## dinickel silicide (Pnma, no. 62), P_{Ni}, Ni (4c), 1NN: Si, 2.29 Å
RPBE results
remark: not checked against measurements
defect formation energy relative to the lowest-energy P site at the Ni-rich limit where a native defect becomes spontaneous: 3.57 eV
defect formation energy relative to the lowest-energy P site at the Si-rich limit where a native defect becomes spontaneous: 0.50 eV
formation energy above that of the most favorable P site, for chemical potentials at the middle of their allowed range: 2.03 eV

## elemental silver (Fm-3m, no. 225), P_{Ag}
RPBE results
remark: not checked against measurements
relative formation energy of P (most stable site = 0): 0.00 eV

## Au (Fm-3m), P on Au's site
RPBE results
remark: not checked against measurements
relative formation energy of P (most stable site = 0): 0.00 eV

## NbSi2 (P6222), P on Si's site
RPBE results
remark: not checked against measurements
defect formation energy relative to the lowest-energy P site at the Nb-rich limit where a native defect becomes spontaneous: 0.00 eV
defect formation energy relative to the lowest-energy P site at the Si-rich limit where a native defect becomes spontaneous: 0.02 eV
formation energy above that of the most favorable P site, for chemical potentials at the middle of their allowed range: 0.00 eV

## VSi2 (P6222), off-center P on V's site
DFT (r2SCAN) results
remark: not checked against measurements
defect formation energy relative to the lowest-energy P site at the V-rich limit where a native defect becomes spontaneous: 5.81 eV
defect formation energy relative to the lowest-energy P site at the Si-rich limit where a native defect becomes spontaneous: 0.54 eV
formation energy above that of the most favorable P site, for chemical potentials at the middle of their allowed range: 3.17 eV